formula, symmetry, case, method, remark, result
Rh_2 cluster on a 1T-HfS2 monolayer, -, "lowest-energy configuration found, surface reaction allowed", r2SCAN+rVV10, "it reacts with the surface, and a lower structure may well be missing", "smallest Rh-Rh separation within the cluster 2.65 Å; nearest-neighbour distance to surface S 2.25 Å; net Bader charge of the cluster -0.23 e; net spin magnetization of the cluster by Hirshfeld partitioning 0.0 Bohr magnetons; adhesion energy of the cluster to the support, without cluster relaxation energy (positive = attractive) 7.73 eV"
α-quartz SiO2(0001) with a geminal silanol density of 9.7 nm⁻², -, "etch step (*O)2SiCl2 + Cl2(g) → (*O)SiCl3 + *OCl (Cl2 breaking the Si-O back bond), simulation box with 1.44 nm² in-plane area", transition-state theory on HSE06-D3(BJ)//r2SCAN+rVV10 with a CCSD(T) cluster correction, r2SCAN+rVV10 missed its lab check on barriers; a lower path may exist, "base-10 logarithm of the reaction rate in s⁻¹ per unoccupied site, starting from the gaseous reactant at 1 Torr and 25 °C -50.0; base-10 logarithm of the reaction rate in s⁻¹ per unoccupied site, starting from the gaseous reactant at 1 Torr and 250 °C -27.8; base-10 logarithm of the reaction rate in s⁻¹ per unoccupied site, starting from the gaseous reactant at 1 Torr and 600 °C -15.8; log10(k/s⁻¹) for barrier crossing from the adsorbed state at 25 °C -43.8; log10(k/s⁻¹) for barrier crossing from the adsorbed state at 250 °C -20.2"
HfZrO4, Pc, "N on O's site next to a vacancy of O, polar orthorhombic phase, Hf and Zr in alternate (001) planes, charge 0, spin 1/2, on the O site with 1 Hf and 2 Zr at a mean 2.11 Å and the O site with 2 Hf and 2 Zr at a mean 2.19 Å, about C1 symmetry, nucleus: Zr with 6 O at 2.10 to 2.22 Å, with the most spin", DD-PBE0 on HSE06 geometries, -, e²qQ/h (⁹¹Zr) -53.1 MHz; site spin magnetisation (Voronoi-cell integration) 0.308 electrons
β-ZrF4(-111), -, "reaction Zr* + 4 F* + Si(CH3)3(OCH3)(g) → Zr vacancy + ZrF3(OCH3)(g) + SiF(CH3)3(g) at a top Zr atom (originally bonded to 6 F), 1.80 nm² cell", HSE06-D3(BJ)//r2SCAN+rVV10, r2SCAN+rVV10 missed its lab check on which materials etch, "overall reaction energy, normalised to the number of atoms removed 2.23 eV"